Calculated properties

Formula & Symmetry & System & Method & Remark & Result \\
\hline
delta-WN & - & - & GGA-PBEsol & - & density of states within about 0.4 eV of the Fermi level 0.525 states/eV per atom \\
orthorhombic CrZrTaC$_3$ & Imm2 & - & HSE & - & density of states within about 0.4 eV of the Fermi level 0.147 states/eV per atom; spin polarisation near the Fermi level 22.91 %; largest spin moment on one atom 2.491 μB \\
orthorhombic NbRu$_6$Al$_5$ & Immm & - & r²SCAN & - & density of states within about 0.4 eV of the Fermi level 0.628 states/eV per atom \\
Ti2NbMoSe8 & P1 & - & BEEF-vdW & - & density of states within about 0.4 eV of the Fermi level 0.561 states/eV per atom \\
rhombohedral Ga$_3$Al$_2$P$_3$Sb$_2$ & R3m & Si substitutional on Sb (Si$_{Sb}$) (next to 4 Ga), substituted fraction x = 1/8 & r²SCAN & - & density of states within about 0.4 eV of the Fermi level 0.071 states/eV per atom \\
tetragonal Ca$_3$Cu$_2$O$_4$Cl$_2$ & I4/mmm & - & GGA-PBEsol & - & density of states within about 0.4 eV of the Fermi level 0.147 states/eV per atom \\
trigonal Pd$_{25}$Ge$_9$ & P$\bar{3}$ & Sb substitutional on Ge (Sb$_{Ge}$) (8-fold site), substituted fraction x = 1/9 & GGA-PBEsol & - & density of states within about 0.4 eV of the Fermi level 0.421 states/eV per atom \\
NbPd14Zn & P4/mmm & - & GGA-PBEsol & - & density of states within about 0.4 eV of the Fermi level 1.025 states/eV per atom \\
Y2CoIn8 & Cmmm & - & AM05 & - & density of states within about 0.4 eV of the Fermi level 0.421 states/eV per atom \\
hexagonal LaAg$_3$Zn$_2$ & P6/mmm & neutral Zn vacancy (V$_{Zn}$), cell size N$_{atoms}$ = 36 & r²SCAN & - & density of states within about 0.4 eV of the Fermi level 0.560 states/eV per atom \\
rhombohedral Ag$_3$Zn$_2$Al$_6$ & R$\bar{3}$m & Sn substitutional on Al (Sn$_{Al}$) (next to 9 Al and 3 Zn), substituted fraction x = 1/24 & BEEF-vdW & - & density of states within about 0.4 eV of the Fermi level 0.332 states/eV per atom \\
trigonal CoNiCu$_2$ & P3m1 & - & optB88-vdW & - & density of states within about 0.4 eV of the Fermi level 0.884 states/eV per atom; spin polarisation near the Fermi level -55.92 %; largest spin moment on one atom 1.559 μB \\
Y8C3NSe4 & R-3m & Te substituting for Se (site 1 of 2), 1 in 8 & LDA & - & density of states within about 0.4 eV of the Fermi level 0.180 states/eV per atom \\
hexagonal Mg$_{15}$Mn & P$\bar{6}$m2 & Au substitutional on Mg (Au$_{Mg}$) (site 2 of 5), substituted fraction x = 1/30 & HISS & - & density of states within about 0.4 eV of the Fermi level 0.321 states/eV per atom; spin polarisation near the Fermi level -3.32 %; largest spin moment on one atom 4.711 μB \\
orthorhombic MoPt$_2$Si$_3$ & Pmc2$_1$ & Sn substitutional on Si (Sn$_{Si}$) (next to 1 Mo, 5 Pt and 2 Si), substituted fraction x = 1/12 & GGA-PBEsol & - & density of states within about 0.4 eV of the Fermi level 0.214 states/eV per atom \\
wolframite-type iron(II) molybdate & - & - & GGA-PBEsol & - & density of states within about 0.4 eV of the Fermi level 0.502 states/eV per atom; spin polarisation near the Fermi level -96.38 %; largest spin moment on one atom 3.442 μB \\
trigonal NaBa$_3$Nb$_2$O$_9$ & P$\bar{3}$m1 & N substitutional on O (N$_{O}$) (next to 2 Nb), substituted fraction x = 1/18 & GGA-PBEsol & - & density of states within about 0.4 eV of the Fermi level 0.446 states/eV per atom \\
orthorhombic Nb$_8$Pt & Fmmm & - & LDA & - & density of states within about 0.4 eV of the Fermi level 0.918 states/eV per atom \\
half-Heusler DyPdBi & - & Cu substitutional on Pd (Cu$_{Pd}$), substituted fraction x = 1/8 & GGA-PBEsol & doubtful: the cells may be in different spin or electronic states, so their differences needn't come from the stated change & density of states within about 0.4 eV of the Fermi level 1.734 states/eV per atom; net spin moment of the cell 37.97 μB; largest spin moment on one atom 4.703 μB \\
Mg4La2PdAu & Amm2 & - & GGA-PBEsol & - & density of states within about 0.4 eV of the Fermi level 0.616 states/eV per atom \\
cubic WMnRu$_2$ & Fm$\bar{3}$m & - & vdW-DF2 & - & density of states within about 0.4 eV of the Fermi level 0.676 states/eV per atom; spin polarisation near the Fermi level 11.58 %; largest spin moment on one atom 3.353 μB \\
orthorhombic Nb$_2$Au & Fmmm & - & HSE & - & density of states within about 0.4 eV of the Fermi level 0.491 states/eV per atom; shear modulus (Hill average) 43.63 GPa; Young's modulus (Hill average) 121.3 GPa; Poisson's ratio (Hill average) 0.391; longitudinal speed of sound in a polycrystal 4.476 km/s; transverse speed of sound in a polycrystal 1.895 km/s \\
cubic Cu$_5$Sn & F$\bar{4}$3m & Cd substitutional on Sn (Cd$_{Sn}$), substituted fraction x = 1/4 & HSE & - & density of states within about 0.4 eV of the Fermi level 0.302 states/eV per atom \\
ZrRhCuZn & F222 & - & GGA-PBEsol & - & density of states within about 0.4 eV of the Fermi level 0.618 states/eV per atom \\